DFT results

Calculations on TlGeSbO6 (space group P-31c) with r²SCAN + SOC yield a magnitude of the valence-band spin splitting of 0.00 meV, an α (VB spin splitting) of 0.00 eV Å, a conduction-band spin splitting of 0.00 meV and a conduction-band spin-splitting coefficient α of 0.00 eV Å.
Calculations on PbRhIO6 (space group P312) with r²SCAN + SOC yield a magnitude of the valence-band spin splitting of 170 meV and a conduction-band spin splitting of 380 meV.
Calculations on 87R-silicon carbide with r²SCAN + SOC yield a magnitude of the valence-band spin splitting of 0.00 meV and a conduction-band spin splitting of 0.00 meV.
Calculations on KTP-type RbSc(AsO4)F with r²SCAN + SOC yield a magnitude of the valence-band spin splitting of 1 meV and a conduction-band spin splitting of 0.00 meV.
Calculations on Sr6Si2O (space group P21/c) with r²SCAN + SOC yield a magnitude of the valence-band spin splitting of 0.00 meV, an α (VB spin splitting) of 0.00 eV Å, a conduction-band spin splitting of 0.00 meV and a conduction-band spin-splitting coefficient α of 0.00 eV Å.
With r²SCAN + SOC, we obtain for C13H14Cl2N2Zn (space group P21/m) a magnitude of the valence-band spin splitting of 0.00 meV, an α (VB spin splitting) of 0.00 eV Å, a conduction-band spin splitting of 0.00 meV and a conduction-band spin-splitting coefficient α of 0.00 eV Å.
Calculations on CeRh2O5 (space group Pnma) with r²SCAN + SOC yield a magnitude of the valence-band spin splitting of 0.00 meV, an α (VB spin splitting) of 0.00 eV Å, a conduction-band spin splitting of 0.00 meV and a conduction-band spin-splitting coefficient α of 0.00 eV Å.
Calculations on C4H8ClLiO2 (space group P212121) with r²SCAN + SOC yield a magnitude of the valence-band spin splitting of 1 meV and a conduction-band spin splitting of 0.00 meV.
With r²SCAN + SOC, we obtain for P4S5 (space group P21) a magnitude of the valence-band spin splitting of 26 meV and a conduction-band spin splitting of 11 meV.
With r²SCAN + SOC, we obtain for TlAlF4 (thallium tetrafluoroaluminate) (space group P4/mmm) a magnitude of the valence-band spin splitting of 0.00 meV, an α (VB spin splitting) of 0.00 eV Å, a conduction-band spin splitting of 0.00 meV and a conduction-band spin-splitting coefficient α of 0.00 eV Å.
With r²SCAN + SOC, we obtain for Rb2LiSrCl5 (space group Cmc21) a magnitude of the valence-band spin splitting of 0.00 meV, an α (VB spin splitting) of 0.06 eV Å and a conduction-band spin splitting of 0.00 meV.
Calculations on ScSnTaO6 (space group P42nm) with r²SCAN + SOC yield a magnitude of the valence-band spin splitting of 0.00 meV and a conduction-band spin splitting of 0.00 meV.
Calculations on ordered ZrBr0.5Cl2.5 (space group Amm2) with r²SCAN + SOC yield a magnitude of the valence-band spin splitting of 0.00 meV and a conduction-band spin splitting of 0.00 meV.
With r²SCAN + SOC, we obtain for C32H30S2 (space group P-1) a magnitude of the valence-band spin splitting of 0.00 meV, an α (VB spin splitting) of 0.00 eV Å, a conduction-band spin splitting of 0.00 meV and a conduction-band spin-splitting coefficient α of 0.00 eV Å.
With r²SCAN + SOC, we obtain for P5N5Br10 (space group P-1) a magnitude of the valence-band spin splitting of 0.00 meV, an α (VB spin splitting) of 0.00 eV Å, a conduction-band spin splitting of 0.00 meV and a conduction-band spin-splitting coefficient α of 0.00 eV Å.
Calculations on LiBaScBr6 (space group P-31c) with r²SCAN + SOC yield a magnitude of the valence-band spin splitting of 0.00 meV, an α (VB spin splitting) of 0.00 eV Å, a conduction-band spin splitting of 0.00 meV and a conduction-band spin-splitting coefficient α of 0.00 eV Å.
With r²SCAN + SOC, we obtain for Fr2YAgCl6 (space group Fm-3m) a magnitude of the valence-band spin splitting of 0.00 meV, an α (VB spin splitting) of 0.00 eV Å, a conduction-band spin splitting of 0.00 meV and a conduction-band spin-splitting coefficient α of 0.00 eV Å.
Calculations on KPbInBr6 (space group P-31c) with r²SCAN + SOC yield a magnitude of the valence-band spin splitting of 0.00 meV, an α (VB spin splitting) of 0.00 eV Å, a conduction-band spin splitting of 0.00 meV and a conduction-band spin-splitting coefficient α of 0.00 eV Å.
Calculations on LuBi3O6 (space group R-3) with r²SCAN + SOC yield a magnitude of the valence-band spin splitting of 0.00 meV, an α (VB spin splitting) of 0.00 eV Å, a conduction-band spin splitting of 0.00 meV and a conduction-band spin-splitting coefficient α of 0.00 eV Å.
Calculations on K3Bi2ScSe6 (space group C2/m) with r²SCAN + SOC yield a magnitude of the valence-band spin splitting of 0.00 meV, an α (VB spin splitting) of 0.00 eV Å, a conduction-band spin splitting of 0.00 meV and a conduction-band spin-splitting coefficient α of 0.00 eV Å.
Calculations on rock-salt LiBr (space group Fm-3m) with r²SCAN + SOC yield a magnitude of the valence-band spin splitting of 0.00 meV, an α (VB spin splitting) of 0.00 eV Å, a conduction-band spin splitting of 0.00 meV and a conduction-band spin-splitting coefficient α of 0.00 eV Å.
With r²SCAN + SOC, we obtain for HgGaSCl (space group P3m1) a magnitude of the valence-band spin splitting of 4 meV and a conduction-band spin splitting of 0.00 meV.
With r²SCAN + SOC, we obtain for Cu2ZnSiTeS3 (space group Cm) a magnitude of the valence-band spin splitting of 7 meV, a conduction-band spin splitting of 0.00 meV and a conduction-band spin-splitting coefficient α of 0.22 eV Å.
Calculations on SrGeOS2 (space group P212121) with r²SCAN + SOC yield a magnitude of the valence-band spin splitting of 0.00 meV and a conduction-band spin splitting of 0.00 meV.
Calculations on C12H24CdN10O10 (space group P-1) with r²SCAN + SOC yield a magnitude of the valence-band spin splitting of 0.00 meV, an α (VB spin splitting) of 0.00 eV Å, a conduction-band spin splitting of 0.00 meV and a conduction-band spin-splitting coefficient α of 0.00 eV Å.
With r²SCAN + SOC, we obtain for C3H5CuN4S (space group P21/c) a magnitude of the valence-band spin splitting of 0.00 meV, an α (VB spin splitting) of 0.00 eV Å, a conduction-band spin splitting of 0.00 meV and a conduction-band spin-splitting coefficient α of 0.00 eV Å.
Calculations on GaAl(PO4)2 (space group C2) with r²SCAN + SOC yield a magnitude of the valence-band spin splitting of 0.00 meV and a conduction-band spin splitting of 0.00 meV.
Calculations on C12H12CdCl2N4 (space group P-1) with r²SCAN + SOC yield a magnitude of the valence-band spin splitting of 0.00 meV, an α (VB spin splitting) of 0.00 eV Å, a conduction-band spin splitting of 0.00 meV and a conduction-band spin-splitting coefficient α of 0.00 eV Å.
With r²SCAN + SOC, we obtain for CaLa2Se4 (space group Fd-3m) a magnitude of the valence-band spin splitting of 0.00 meV, an α (VB spin splitting) of 0.00 eV Å, a conduction-band spin splitting of 0.00 meV and a conduction-band spin-splitting coefficient α of 0.00 eV Å.
Calculations on Ca8AuAs5 (space group I-4) with r²SCAN + SOC yield a magnitude of the valence-band spin splitting of 0.00 meV and a conduction-band spin splitting of 410 meV.
With r²SCAN + SOC, we obtain for Cu2SiS3 (space group Imm2) a magnitude of the valence-band spin splitting of 3 meV, an α (VB spin splitting) of 0.12 eV Å and a conduction-band spin splitting of 0.00 meV.
With r²SCAN + SOC, we obtain for K3HPo (space group Pm-3m) a magnitude of the valence-band spin splitting of 0.00 meV, an α (VB spin splitting) of 0.00 eV Å, a conduction-band spin splitting of 0.00 meV and a conduction-band spin-splitting coefficient α of 0.00 eV Å.